Simulation summary

When AlN (space group P6$_{3}$mc, No. 186) (wurtzite, uniaxial strain perpendicular to the (0001) plane, in-plane lattice parameters fixed) is calculated with r²SCAN, the length of the most stretched Al–N bond at 15% tensile strain is 2.191 Å, the length of the most stretched Al–N bond at 16.5% tensile strain is 2.247 Å and the length of the most stretched Al–N bond at 18% tensile strain is 2.311 Å.